Simulation summary

Crystal  System  Functional  Remark  Adsorption energy before reaction (negative if bound) [eV]  Reaction energy (from the separated reactants to the separated products) [eV]  Reaction energy (from the separated reactants to the adsorbed products, before desorption) [eV]  Desorption energy of the gaseous product [eV]
a-SiO2 with 4.1 F/nm²  ligand transfer F* + SOCl2 → Cl* + SOFCl, which hands Cl to a top Si atom (originally bonded to 3 O and 1 F), surface area of 1.45 nm² per cell  RPBE//r2SCAN+rVV10  not checked against measurements; one patch of a glass that a learned potential made; the surface is metastable, as it has a lower form  0.33  0.53  1.34  -0.80